DFT results

We ran PBEsol on r2SCAN geometries on an added Pt atom in a-Ta36Si14N50 (relaxation started from the biggest holes in the network, averaged over sites) (remark: not checked against measurements; a learned potential made the glass; the glass settled further at some sites) and found that its incorporation energy with respect to bulk Pt is 0.10 eV.

We ran r2SCAN+rVV10 on rescaled r2SCAN geometries on the O–vacancy complex in Au (space group Fm-3m) (O coordinated by 3 Au, vacancy formation energy included, O referenced to gas-phase O2) (remark: not checked against measurements) and found that its solution energy without ZPE correction is 1.26 eV and its ZPE-corrected solution energy (ZPE from r2SCAN) is 1.26 eV.

We ran r2SCAN on an added Pb atom in a-Al2O3 (q = +1, midgap Fermi level, mean over the most stable site in each supercell) (remark: not checked against measurements; a learned potential made the glass; the glass settled further in some cells) and found that its incorporation energy with respect to bulk Pb is 2.62 eV and its incorporation energy relative to an isolated Pb atom is -0.19 eV.

When C trapped at a vacancy of N in TaN (space group P-6m2) (C next to 6 Ta, including the vacancy's formation, C taken from CH4 with release of H2, removed N referred to the pure element) is calculated with PBEsol on rescaled r2SCAN geometries (remark: not checked against measurements), the solution energy without ZPE correction is 2.94 eV and the ZPE-corrected solution energy (ZPE from r2SCAN) is 2.41 eV.